{"compound": "LaBiCu2O2S2", "space_group": "P4mm", "method": "r²SCAN", "B0 [GPa]": 88}
{"compound": "BiGaWO6", "space_group": "P-31c", "method": "r²SCAN", "occupation n_4p per Ga atom": 0.7, "VBM-referenced center of mass of the occupied Ga 4p partial DOS [eV]": -4.75, "occupation n_5d per W atom": 3.0, "VBM-referenced center of mass of the occupied W 5d partial DOS [eV]": -5.14, "occupation n_2p per O atom": 4.9, "VBM-referenced center of mass of the occupied O 2p partial DOS [eV]": -3.36}
{"compound": "YMgGa", "space_group": "P-62m", "method": "r²SCAN", "B0 [GPa]": 64}
{"compound": "Ca2FeIr3Ge4", "space_group": "P-4m2", "method": "r²SCAN", "maximum ρλ over the transport axes [×10⁻¹⁶ Ω m²]": 75.7}